Calculated properties

crystal; symmetry; system; functional; result; expt.
ordered W0.5Mo0.5N; P3m1, #156; +2.25% uniaxial strain along [0001], other dimensions held; MACE-MPA-0 (machine-learned potential); lowest optical phonon at the zone centre (negative if imaginary) 83.50 cm⁻¹; -
L12 Pd3Sn; Pm-3m; +0.5% uniaxial strain along [111]; DFT-PBE; lowest optical phonon at the zone centre (negative if imaginary) 100.1 cm⁻¹; -
HfZr2TiO8; Cmmm; -1% biaxial strain in the (001) plane; DFT-PBE; "lowest optical phonon at the zone centre (negative if imaginary) 61.76 cm⁻¹; mean electronic relative permittivity 5.613; long-wavelength refractive index (mean over directions) 2.369"; -
beryllium oxide; F-43m, #216; +1.6% biaxial strain in the (111) plane, other dimensions held; DFT-PBE; "lowest optical phonon at the zone centre (negative if imaginary) 647.8 cm⁻¹; mean electronic relative permittivity 3.117"; unstrained BeO (wurtzite, P63mc): electronic permittivity 3
rock-salt titanium nitride; -; -3.6% uniaxial strain along [111], other dimensions held; MEAM (force field); lowest optical phonon at the zone centre (negative if imaginary) 485.3 cm⁻¹; -
hexagonal tantalum diboride; -; -; PET-OMat-S (machine-learned potential); lowest optical phonon at the zone centre (negative if imaginary) 394.4 cm⁻¹; -
PdPt5GeSi5; Pm, #6; -; MACE-MPA-0 (machine-learned potential); lowest optical phonon at the zone centre (negative if imaginary) 61.61 cm⁻¹; -
BaNCSCl; P21/m, #11; -1.5% uniaxial strain along [010]; DFT-PBE; "lowest optical phonon at the zone centre (negative if imaginary) 54.69 cm⁻¹; mean electronic relative permittivity 3.320; long-wavelength refractive index (mean over directions) 1.822"; -
NaScSn2O6; I-42m, #121; -; SevenNet-l3i5 (machine-learned potential); lowest optical phonon at the zone centre (negative if imaginary) -241.6 cm⁻¹; -
Mg4MoN4; P-43m, #215; -; PET-OMat-S (machine-learned potential); lowest optical phonon at the zone centre (negative if imaginary) 171.2 cm⁻¹; -
2H-silicon carbide; P63mc, #186; -2% biaxial strain in the (11-20) plane; MACE-MPA-0 (machine-learned potential); lowest optical phonon at the zone centre (negative if imaginary) 257.8 cm⁻¹; -
ZrSSe; -; free-standing 2D crystal; PET-OMAD-S (machine-learned potential); lowest optical phonon at the zone centre (negative if imaginary) 115.0 cm⁻¹; -